Calculated properties

formula  symmetry  system  theory  result
AgO  No. 131  substitutional F on the O site (F_O), 1 out of 16  PBE  density of states within about 0.4 eV of the Fermi level 0.510 states/eV per atom
L12 Ni3Pd  No. 221  -  PBE  density of states within about 0.4 eV of the Fermi level 1.521 states/eV per atom; spin polarisation near the Fermi level -69.27 %; largest spin moment on one atom 0.725 μB; energy of mixing from Ni and Pd in the Fm-3m structure 52.75 meV/atom
C11b NbSi2  No. 139  substitutional Ge on the Si site (Ge_Si), 1 out of 18  PBEsol  density of states within about 0.4 eV of the Fermi level 0.340 states/eV per atom
Si5C  No. 119  substitutional N on the C site (N_C), 1 out of 5  r²SCAN  density of states within about 0.4 eV of the Fermi level 0.103 states/eV per atom